First-principles data

transition-state theory on HSE06-D3(BJ)//r²SCAN+rVV10 gives the reaction O-H* + HfCp(NMe2)3 → O-Hf(C5H5)(NMe2)2* + HNMe2 (HfCp(NMe2)3 = (cyclopentadienyl)tris(dimethylamido)hafnium) at a full inhibitor layer of (dimethylamino)dimethyl(octyl)silane (bound by SiMe2(nOct)(NMe2) + H* → SiC10H23* + C2H7N; 2.8 per nm²), less one molecule per cell, on amorphous SiO2 with 4.1 OH/nm² (10 Pa gas pressure, 1.45 nm² cell) (remark: not checked against measurements; an unconfirmed saddle; one patch of a glass that a learned potential made; the reference layer relaxed to a lower form; the slab has a lower form; with estimated vibrations) a Arrhenius activation energy of the reaction from the adsorbed state (250 °C) of 1.13 eV, a log10 of the rate constant of the reaction from the adsorbed state in s⁻¹ (250 °C) of -1.6, a log10 of the reverse rate constant in s⁻¹ (250 °C) of 5.9 and a log10 of the reaction probability per collision (250 °C) of -13.2.
transition-state theory on ωB97M-V//r²SCAN+rVV10 gives the reaction O-H* + Ge2H6 → O-GeH3* + GeH4 on amorphous HfO2 with 6.7 OH/nm² (10 Pa gas pressure, 1.19 nm² cell) (remark: r2SCAN+rVV10 missed its lab check on sticking probabilities; a higher saddle may lie on the way; an approximate top, which may be no true saddle; one patch of a glass that a learned potential made) a Arrhenius activation energy of the reaction from the adsorbed state (250 °C) of 1.05 eV, a log10 of the rate constant of the reaction from the adsorbed state in s⁻¹ (250 °C) of 0.7, a log10 of the reverse rate constant in s⁻¹ (250 °C) of 1.7 and a log10 of the reaction probability per collision (250 °C) of -9.1.